Compound & Space group & System & Functional & Remark & Electron affinity [eV] \\
\hline
K$_2$Pb$_2$AsSb(11$\bar{2}$0) surface & P3m1 & 4.4-Å-thick slab & DFT (PBEsol) & - & 1.98 \\
scotlandite (lead sulfite) & - & (010) face, 10.6-Å-thick slab & revTPSS & - & 2.84 \\
TiSnS$_3$Se & - & neutral vacant selenium site (VSe) (next to 2 Sn and 1 Ti) in a sheet, supercell of 36 atoms & r2SCAN meta-GGA & doubtful & 5.51 \\
CdSnHg$_2$Se$_4$(110) surface & Pmn2$_1$ & 11.4-Å-thick slab & DFT (PBEsol) & - & 3.88 \\
PbCdBr$_2$I$_2$ & C2/m & isolated sheet, 2L & rVV10 & - & 4.21 \\
CsRbCaCl$_4$(100) surface & I4mm & 13.3-Å-thick slab & DFT (PBEsol) & - & 1.37 \\
In$_2$B$_2$PAs$_3$(010) surface & Cm & 3.7-Å-thick slab & HSE06 hybrid DFT & - & 3.81 \\
MgCdZn2O4 & I-4m2 & (100) surface, 8.8 Å film & r2SCAN+D3(BJ) & - & 3.54 \\
LaHBr2 & P63/mmc & sheet, 3 layers & rev-vdW-DF2 & - & 3.50 \\
rutile MgF2 & P42/mnm & (110) surface, 13.1 Å film & HISS & - & 2.02 \\
InGa$_2$As$_2$Sb(100) surface & Imm2 & 6.3-Å-thick slab & HLE17 & - & 5.00 \\
RuSeTe & P21/c & (001) surface, 12.3 Å film & HISS+SOC & - & 3.63 \\
PtSnSe & - & (100) surface slab, ≈9 Å thick, Sn → Ge substitution at the outermost Sn sites & r2SCAN meta-GGA & - & 4.81 \\
Pt$_2$Se$_3$Te & Pm & isolated sheet, 2L & HSE06+D3(BJ) & doubtful: this k-mesh is coarse for a metal & 4.07 \\
NaBC & P63/mmc & (11-20) surface, 8.4 Å film & r2SCAN meta-GGA & - & 1.67 \\
Cs$_2$OsO$_2$Cl$_4$(100) surface & I4/mmm & 14.4-Å-thick slab & HSE06 hybrid DFT & - & 3.75 \\